strontium hafnium sulfide [C2/m] was studied in DFT (r2SCAN), where its second-order elastic constant C11 equals 82.4 GPa, its second-order elastic constant C12 equals 29.0 GPa, its second-order elastic constant C13 equals 38.7 GPa, its second-order elastic constant C22 equals 134 GPa, its second-order elastic constant C23 equals 28.9 GPa and its second-order elastic constant C33 equals 76.2 GPa.

Within DFT (r2SCAN), Na3ZrV2Se6 [C2/m] is found to have an electron density-of-states effective mass of 17 mₑ, an effective density of states in the conduction band at 300 K of 1.8e+21 cm^-3, a ΔE to next CB (same spin) of 0.79 eV, a valence-band hole effective mass of 2.7 mₑ, a hole density-of-states effective mass of 3.5 mₑ and an effective density of states in the valence band at 300 K of 1.6e+20 cm^-3.